Computed values

Calculations on Mo₂Te₃S (space group #8) with vdW-DF-cx (remark: doubtful: it includes the strain energy of another functional's geometry) yield a mixing energy relative to MoS₂ and MoTe₂ in the R3m structure of 20.61 meV/atom.